Simulation summary

## amorphous InGaZnO4 of low density (5.24 g/cm³), Ga atom (with a share of the trapped electrons; neighbours O at 1.86, 1.93 and 1.93 Å; nearest metal Ga at 2.55 Å; 1.32 Å from the defect) at an O vacancy (charge 0; the missing O was bonded to 2 Ga and 1 Zn; nearest metals Ga at 1.3 Å, Ga at 1.5 Å, Zn at 3.1 Å, Ga at 3.9 Å and In at 3.9 Å)
LAK ΔSCF on r2SCAN geometries results
remark: not checked against measurements; a learned potential made the glass
Ga 2p binding energy relative to the average for gallium in the defect-free film: -0.43 eV

## one Se atom on a free-standing hexagonal BN monolayer with one N atom and its three nearest neighbours removed and the 6 atoms at the pore edge replaced by O
transition-state theory on HSE06-D3(BJ) on r2SCAN+rVV10 geometries results
remark: not checked against measurements; the atom probably desorbs more easily than it passes; rough, by a factor of ten or more; no tunnelling
common logarithm of the rate per second of passage over the barrier through the sheet, from where it lands, at 25 °C: -12.7
common logarithm of the rate per second of passage over the barrier through the sheet, from where it lands, at 400 °C: 0.6

## bixbyite diindium trioxide (space group Ia-3), zinc replacing indium next to zinc replacing indium, charge -1, spin 1/2, on the In site with 6 O at a mean 2.18 Å and the In site with 6 O at a mean 2.19 Å, about C1 symmetry, nucleus: Zn with 6 O at 2.07 to 2.25 Å, part of the defect, 2.07 Å from the atom with the most spin
DD-PBE0 on HSE06 geometries results
remark: this charge is never the stable one; the sign means little, as η is near 1
eQV_zz/h (⁶⁷Zn): 10.3 MHz

## a Si vacancy with added H near the interface of nitrided SiO2 on 4H-SiC(11-20), 2.2 Å into the 4H-SiC from interface 1
r²SCAN results
remark: one site in one model; the passivant doesn't stay bonded at the defect; the defect moves or rebonds away from this site; includes a wider rearrangement of the stack; its depth differs with its charge; a broken-symmetry spin state; the same calculation in HSE06 missed its lab check
(+2/0) charge transition level above the VBM of 4H-SiC: 0.40 eV